Calculated properties

| Formula | System | Theory | Remark | Result |
|---|---|---|---|---|
| β-phase Si3N4(0001) at coverages of 6.0 NH2 nm⁻² and 6.0 NH nm⁻² | reaction N-H* + SiHMe3 → N-SiMe3* + H2 (first ligand exchange), 1.50 nm² supercell | transition-state theory on r²SCAN+rVV10 | this method missed its lab check on barriers | log10 of the rate constant of crossing the barrier in s⁻¹ (from the adsorbed state, 300 °C) -3.3; log10 of the rate constant of crossing the barrier in s⁻¹ (from the adsorbed state, 400 °C) -1.1 |
| five-coordinate site of α-AlF3(01-12) | ligand transfer F* + B(CH3)3 → CH3* + BF(CH3)2, which hands CH3 to a top Al atom (originally bonded to 5 F), 1.92 nm² surface cell | transition-state theory on HSE06-D3(BJ)//r²SCAN+rVV10 | r2SCAN+rVV10 missed its lab check on barriers; the products lie above the transition state | log10 of the rate constant of crossing the barrier in s⁻¹ (from the adsorbed state, 150 °C) 4.8; log10 of the rate constant of crossing the barrier in s⁻¹ (from the adsorbed state, 250 °C) 6.3; log10 of the rate constant of crossing the barrier in s⁻¹ (from the adsorbed state, 350 °C) 7.3 |
| α-cristobalite SiO2(101) with 4.9 single silanols per nm² | reaction O-Ge(OMe)3* + H2O → O-Ge(OH)(OMe)2* + MeOH (co-reactant's ligand exchange; following O-H* + Ge(OMe)4 → O-Ge(OMe)3* + MeOH; the grafted Ge is bonded to one O of the surface), 1.63 nm² cell | transition-state theory on r²SCAN+rVV10 | this method missed its lab check on barriers; a higher saddle may lie on the way; the products lie above the transition state | log10 of the rate constant of crossing the barrier in s⁻¹ (from the adsorbed state, 300 °C) 6.3; log10 of the rate constant of crossing the barrier in s⁻¹ (from the adsorbed state, 400 °C) 7.2 |
| Si(100)-(2×1) surface with every surface dimer terminated by one H per atom | etch step (*Si)2(*SiH)SiH + H2O(g) + H2O(g) → (*Si)2SiH(OH) + *SiH2 + H2O(g) (H2O breaking the Si-Si dimer bond, with a second H2O as the proton's relay), 1.18 nm² surface cell | transition-state theory on HSE06-D3(BJ)//r²SCAN+rVV10 | r2SCAN+rVV10 missed its lab check on barriers | log10 of the rate constant of crossing the barrier in s⁻¹ (from the adsorbed state, 25 °C) -8.9; log10 of the rate constant of crossing the barrier in s⁻¹ (from the adsorbed state, 250 °C) -0.6; log10 of the rate constant of crossing the barrier in s⁻¹ (from the adsorbed state, 600 °C) 3.7 |
| clean (111) surface of Al | reaction H2O → OH* + H* (dissociative adsorption), 1.10 nm² surface cell | transition-state theory on r²SCAN+rVV10 | this method missed its lab check on barriers | log10 of the rate constant of crossing the barrier in s⁻¹ (from the adsorbed state, 300 °C) 7.7; log10 of the rate constant of crossing the barrier in s⁻¹ (from the adsorbed state, 400 °C) 8.4 |
| H-saturated Ge(100)-(2×1) dimer surface, one H per dimer atom | reaction Ge-H* + AlMe3 → Ge-Me* + AlHMe2 (ligand's swap with surface hydrogen), 1.28 nm² surface cell | transition-state theory on r²SCAN+rVV10 | not checked against measurements | log10 of the rate constant of crossing the barrier in s⁻¹ (from the adsorbed state, 300 °C) 3.0; log10 of the rate constant of crossing the barrier in s⁻¹ (from the adsorbed state, 400 °C) 4.3 |
| otherwise uncovered (110) surface of AlAs | reaction Ga(CH3)2* → GaCH3* + CH3* (decomposition of an adsorbed fragment; the group's CH3 moves to a surface Al atom that is three or more bonds from its site, and its Ga atom bonds to a surface As atom that is two bonds from its site) at two bonded surface atoms (Al-CH3 and As-Ga(CH3)2), 1.36 nm² surface cell | transition-state theory on HSE06-D3(BJ)//r²SCAN+rVV10 | r2SCAN+rVV10 missed its lab check on barriers | log10 of the rate constant of crossing the barrier in s⁻¹ (400 °C) 6.8; log10 of the rate constant of crossing the barrier in s⁻¹ (550 °C) 7.9; log10 of the rate constant of crossing the barrier in s⁻¹ (700 °C) 8.6 |
| clean (100) surface of MgO | ligand transfer O* + SOBr2 → O-SOBr* + Br*, which hands Br to a top Mg atom (originally bonded to 5 O), 1.41 nm² surface cell | transition-state theory on r²SCAN+rVV10 | not checked against measurements; the ligand ends on another atom | log10 of the rate constant of crossing the barrier in s⁻¹ (from the adsorbed state, 150 °C) 5.1; log10 of the rate constant of crossing the barrier in s⁻¹ (from the adsorbed state, 250 °C) 6.5; log10 of the rate constant of crossing the barrier in s⁻¹ (from the adsorbed state, 350 °C) 7.5 |
| clean (111) surface of Ni | reaction N2H4 → NH2* + NH2* (dissociative adsorption), 0.83 nm² surface cell | transition-state theory on RPBE//r²SCAN+rVV10 | r2SCAN+rVV10 missed its lab check on barriers | log10 of the rate constant of crossing the barrier in s⁻¹ (from the adsorbed state, 100 °C) 7.8; log10 of the rate constant of crossing the barrier in s⁻¹ (from the adsorbed state, 200 °C) 8.9; log10 of the rate constant of crossing the barrier in s⁻¹ (from the adsorbed state, 300 °C) 9.7; log10 of the rate constant of crossing the barrier in s⁻¹ (from the adsorbed state, 400 °C) 10.2 |
| otherwise H-terminated InN(0001) | reaction AlCH3(g) + NH2* → NH(AlH(CH3))* (insertion in a surface bond) at a surface In atom, H-covered to 0.75 monolayer, next to an H-covered In, 1.30 nm² periodic surface cell | transition-state theory on HSE06-D3(BJ)//r²SCAN+rVV10 | not checked against measurements; its electronic state is in doubt; the path was followed in a higher electronic state; the surface has already gained unpaired spins; the surface rearranged as it relaxed | log10 of the rate constant of crossing the barrier in s⁻¹ (from the adsorbed state, 400 °C) 3.1; log10 of the rate constant of crossing the barrier in s⁻¹ (from the adsorbed state, 550 °C) 5.0; log10 of the rate constant of crossing the barrier in s⁻¹ (from the adsorbed state, 700 °C) 6.3 |
| adsorbate-free Si0.5Ge0.5(100)-p(2×2) (buckled dimers) | etch step (*Ge)(*GeF)(*Si)SiF → (*Ge)(*Si)SiF2 + *Ge (F moving from its neighbour; once the site has reacted with 1 F2), 1.22 nm² surface cell | transition-state theory on HSE06-D3(BJ)//r²SCAN+rVV10 | r2SCAN+rVV10 missed its lab check on barriers; one random arrangement of the alloy | log10 of the rate constant of crossing the barrier in s⁻¹ (25 °C) -7.5; log10 of the rate constant of crossing the barrier in s⁻¹ (250 °C) 1.2; log10 of the rate constant of crossing the barrier in s⁻¹ (600 °C) 5.9 |
| otherwise clean AlN(10-10) | reaction SiH3* → SiH2* + H* (decomposition of an adsorbed fragment; the group's H moves to a surface Al atom that is three or more bonds from its site, and its Si atom bonds to a surface N atom that is two bonds from its site) at two bonded surface atoms (Al-H and N-SiH3), 1.23 nm² cell | transition-state theory on HSE06-D3(BJ)//r²SCAN+rVV10 | r2SCAN+rVV10 missed its lab check on barriers | log10 of the rate constant of crossing the barrier in s⁻¹ (1100 °C) 8.2; log10 of the rate constant of crossing the barrier in s⁻¹ (1350 °C) 8.9; log10 of the rate constant of crossing the barrier in s⁻¹ (1600 °C) 9.5 |
| bare monoclinic HfO2(-111) | reaction AlMe2* → AlMe* + Me* (further dissociation; following AlMe3 → AlMe2* + Me*; the grafted Al is bonded to two O of the surface), 1.31 nm² cell | transition-state theory on RPBE//r²SCAN+rVV10 | not checked against measurements | log10 of the rate constant of crossing the barrier in s⁻¹ (100 °C) -1.5; log10 of the rate constant of crossing the barrier in s⁻¹ (200 °C) 1.4; log10 of the rate constant of crossing the barrier in s⁻¹ (300 °C) 3.3; log10 of the rate constant of crossing the barrier in s⁻¹ (400 °C) 4.6 |
| otherwise bare Ge(001)-(2×1) | reaction SiH2Cl* → SiH2* + Cl* (decomposition of an adsorbed fragment; the group's Cl moves to a surface Ge atom that is three or more bonds from its site, and its Si atom bonds to a surface Ge atom that is two bonds from its site) at the two atoms of one dimer (Ge-SiH2Cl and Sn-Cl), 2.56 nm² surface cell | transition-state theory on RPBE//r²SCAN+rVV10 | r2SCAN+rVV10 missed its lab check on barriers; a higher saddle may lie on the way; a lower path may exist; a state with two lone dangling bonds may have a lower, spin-polarized form; other bonds change too; the reference surface relaxed to a lower form | log10 of the rate constant of crossing the barrier in s⁻¹ (300 °C) 0.5 |
| (10-10)-oriented GaN functionalized with a single NH2 at every surface Ga site and a single H at every surface N site | reaction N-H* + GaCl3 → N-GaCl2* + HCl (first ligand exchange), 0.99 nm² supercell | transition-state theory on r²SCAN+rVV10 | this method missed its lab check on barriers; the products lie above the transition state | log10 of the rate constant of crossing the barrier in s⁻¹ (from the adsorbed state, 100 °C) 2.5; log10 of the rate constant of crossing the barrier in s⁻¹ (from the adsorbed state, 200 °C) 4.5; log10 of the rate constant of crossing the barrier in s⁻¹ (from the adsorbed state, 300 °C) 5.9; log10 of the rate constant of crossing the barrier in s⁻¹ (from the adsorbed state, 400 °C) 6.8 |
| GaAs(100)-(2×2) terminated by As dimers each carrying one H | etch step *Ga + *AsH + HCl(g) + H2O(g) → *Ga-Cl + *AsH-H + H2O(g) (HCl splitting its H-Cl bond over Ga and AsH, with H2O as the proton's relay), 1.28 nm² surface cell | transition-state theory on ωB97M-V//r²SCAN+rVV10 | not checked against measurements | log10 of the rate constant of crossing the barrier in s⁻¹ (from the adsorbed state, 25 °C) -5.7; log10 of the rate constant of crossing the barrier in s⁻¹ (from the adsorbed state, 250 °C) 1.4; log10 of the rate constant of crossing the barrier in s⁻¹ (from the adsorbed state, 600 °C) 5.2 |